Compound & Space group & Method & Remark & Energy of formation [eV/atom] \\
\hline
Al3 V2 & C2/m & r2SCAN+SOC & - & -0.28 \\
B2 Ni2 Ta1 & I4/mmm & rMS-RPBEl & - & -0.53 \\
MgY2 & P4/mmm & HSE06 hybrid DFT & doubtful: it includes the strain energy of another functional's geometry & -0.08 \\
ordered AgInSe0.5S0.5Te & P1 & DFT-LDA & - & -0.31 \\
H6 In1 Li1 Ru1 & P312 & r2SCAN meta-GGA & - & -0.14 \\
Sc2PN & R-3m & r2SCAN meta-GGA & - & -1.75 \\
Ca2 Pd1 & I4/mcm & BEEF-vdW & - & -0.53 \\
CaMg3Te4 & Pm-3m & DFT-LDA & - & -1.02 \\
Mn6 Mo2 Pt3 W1 & C2/m & DFT (PBEsol) & - & -0.13 \\
Al3 As2 P1 & I-4m2 & HSE06 hybrid DFT & - & -0.66 \\
Au1 Ba1 Si1 & Pmma & optPBE-vdW & doubtful: it includes the strain energy of another functional's geometry & -0.61 \\
HfTiNi2Ge4 & P4mm & DFT (PBEsol) & - & -0.56 \\